crystal; case; theory; remark; largest change in Ru-C bond length on adsorption [Å]; largest change in C-H bond length on adsorption [Å]
(2,4-dimethylpentadienyl)(ethylcyclopentadienyl)ruthenium adsorbed on bare RuAl(110); non-dissociative adsorption, θ = 1.00 nm⁻²; r²SCAN+rVV10; partly dissociated, with a bond stretched by over 18%; 1.841; 0.116